| Formula | Symmetry | Case | Method | Remark | Result |
|---|---|---|---|---|---|
| CsPdTe | C2/m | - | hybrid DFT (HSE06) | - | near-Fermi-level density of states (DOS, window half-width ≈ 0.4 eV) 0.263 states/eV per atom |
| W4Ag | I4/m | Cd substituting for Ag, 1 in 5 | hybrid DFT (HSE06) | - | near-Fermi-level density of states (DOS, window half-width ≈ 0.4 eV) 0.563 states/eV per atom |
| VRh6Ga | P4/mmm | neutral missing Rh atom (next to 8 Rh and 4 V), 32-atom simulation cell | r2SCAN+SOC | - | near-Fermi-level density of states (DOS, window half-width ≈ 0.4 eV) 0.865 states/eV per atom |
| Hf2AgS4 | Fd-3m | Au-on-Ag substitution, 12.5% Au substitution | DFT (r2SCAN) | - | near-Fermi-level density of states (DOS, window half-width ≈ 0.4 eV) 0.355 states/eV per atom |
| La4Ag3Au | P4/mmm | - | DFT-PBEsol | - | near-Fermi-level density of states (DOS, window half-width ≈ 0.4 eV) 1.032 states/eV per atom |
| Ti4NbC4 | I4/m | N substituting for C, 1 in 16 | DFT (r2SCAN) | - | near-Fermi-level density of states (DOS, window half-width ≈ 0.4 eV) 0.361 states/eV per atom |
| ThSiSe | I4/mmm | - | DFT-PBEsol | doubtful | near-Fermi-level density of states (DOS, window half-width ≈ 0.4 eV) 0.212 states/eV per atom |
| Y2TiNbGe2 | P-4m2 | neutral missing Y atom, 24-atom simulation cell | TM | - | near-Fermi-level density of states (DOS, window half-width ≈ 0.4 eV) 0.827 states/eV per atom |
| ZrPdIn2 | P4/mmm | - | hybrid DFT (HSE06) | - | near-Fermi-level density of states (DOS, window half-width ≈ 0.4 eV) 0.353 states/eV per atom |
| MgAu6 | P4/mmm | neutral missing Mg atom, 28-atom simulation cell | HISS | - | near-Fermi-level density of states (DOS, window half-width ≈ 0.4 eV) 0.219 states/eV per atom |
| MnIr7 | I4/mmm | neutral Ir vacancy (site 3 of 3), 32-atom cell | DFT-PBEsol | - | near-Fermi-level density of states (DOS, window half-width ≈ 0.4 eV) 0.956 states/eV per atom; total magnetic moment per cell 0.000 Bohr magnetons; largest single-site spin moment (m_max) 2.947 Bohr magnetons |
| Y3Cu7Zn2 | C2/m | Sc-on-Y substitution (16-fold site), sublattice concentration 1/9 | hybrid DFT (HSE06) | - | near-Fermi-level density of states (DOS, window half-width ≈ 0.4 eV) 0.454 states/eV per atom |
| Ca4InSb | P4/mmm | Cd-on-Sb substitution, sublattice concentration 1/4 | r2SCAN+D3(BJ)-ATM | - | near-Fermi-level density of states (DOS, window half-width ≈ 0.4 eV) 0.524 states/eV per atom |
| TaIrRh | P6_3/mmc | neutral missing Ir atom, 36-atom simulation cell | rev-vdW-DF2 | - | near-Fermi-level density of states (DOS, window half-width ≈ 0.4 eV) 0.598 states/eV per atom |
| Hf4CuSi | P4/mcc | Nb substituting for Hf, 1 in 16 | DFT (LDA) | - | near-Fermi-level density of states (DOS, window half-width ≈ 0.4 eV) 0.933 states/eV per atom |
| Ag3CuIn | Pnma | - | DFT (r2SCAN) | - | near-Fermi-level density of states (DOS, window half-width ≈ 0.4 eV) 0.259 states/eV per atom |